Computed values

## MgZn(OH)4 (Pm)
r2SCAN+D3 results
volume per atom: 7.8 A^3/atom

## Cr₃ReB₂ (Pma2)
r2SCAN results
volume per atom: 10.0 A^3/atom

## SrCuGe₂O₆ (P-1)
r2SCAN results
volume per atom: 14.4 A^3/atom

## cubic potassium hexabromostannate (Fm-3m)
r2SCAN+rVV10 results
volume per atom: 32.1 A^3/atom

## LiLaGeO₄ (I-4)
r2SCAN results
volume per atom: 13.0 A^3/atom

## Ni₂Ga₅ (R-3m), spin-paired calculation
r2SCAN results
volume per atom: 15.3 A^3/atom

## Sc₂TiVC₄ (Pmmn), spin-paired calculation
r2SCAN results
volume per atom: 10.9 A^3/atom

## TaMoTe₄ (P-62m)
r2SCAN+rVV10 results
volume per atom: 26.2 A^3/atom